Computed values

## Ir₄P₅N₃ (space group P1)
TPSS results
remark: doubtful: it includes the strain energy of another functional's geometry
enthalpy of mixing ΔH_mix from the P21/c end members IrN₂ and IrP₂: 80.31 meV/atom